Simulation summary

At the TASK level, W_Zn defect near the interface between amorphous HfO2 and the amorphous InGaZn4O7 beneath it (at a depth of 2.7 Å in amorphous InGaZn4O7 from interface 1) (remark: one site in one model; shallow levels aren't counted; includes a wider rearrangement of the stack) shows an equilibrium charge state over the entire bandgap of amorphous InGaZn4O7 of 4 e.